First-principles data

Within PET-OMat-S (machine-learned potential), Sn substituting for Ga in Sc2ZnGa (space group P4/mmm) (1 in 8) is found to have a substitutional energy of 0.12 eV.

Within HSE06, the (010) LaCu$_2$F$_6$ surface (space group C2/m) (4.1 Å thick layer) is found to have a highest spin magnetic moment among all atomic sites of 0.435 μB.

A neutral Cd interstitial in AgCd3PS6 (space group Cc) (44-atom cell) was studied in WC, where its computed largest gap near E$_F$ equals 0.821 eV and its computed highest occupied to lowest unoccupied eigenvalue gap equals 0.821 eV.

WC-type hafnium monosulfide (space group P-6m2) was studied in MGGAC, where its N(E) within ~0.4 eV of E$_F$ equals 0.078 states/eV per atom.

A neutral Te antisite on the Hg site (TeHg) in HgZn$_4$S$_2$Te$_3$ (space group R3m) (40 atoms/cell) was studied in LDA, where its net magnetic moment of the simulation cell (spin only) equals 1.938 μB and its highest spin magnetic moment among all atomic sites equals 0.912 μB.

Within GW (G0W0 from r2SCAN), the (100) In$_2$GaAs$_2$Sb surface (space group I-4m2) (4.3 Å thick layer) is found to have a computed smallest direct gap of 2.013 eV.

the (110) CePdIn$_4$ surface (space group Cmcm) (4.4 Å thick layer) was studied in PBEsol, where its N(E) within ~0.2 eV of E$_F$ equals 2.706 states/eV per atom and its highest spin magnetic moment among all atomic sites equals 0.838 μB.

Within optPBE-vdW, Cd replacing Ca (CdCa) in Ca$_2$PdZn$_4$Si$_3$ (space group P-4m2) (1 out of 8) is found to have a N(E) within ~0.4 eV of E$_F$ of 0.327 states/eV per atom.

Rb2AgTaS4 (space group Fddd) was studied in HSE06, where its computed electronic band gap equals 3.53 eV.

LaRhSn3 (space group I4mm) was studied in r2SCAN, where its average volume per atom equals 25.1 Å³ per atom.

WRu$_6$Al$_5$ (space group Cmmm) was studied in revTPSS, where its N(E) within ~0.4 eV of E$_F$ equals 0.538 states/eV per atom.

Within MACE-MPA-0 (machine-learned potential), Zn$_2$HgO$_3$ (space group C2/m) is found to have a B$_0$ of 124 GPa.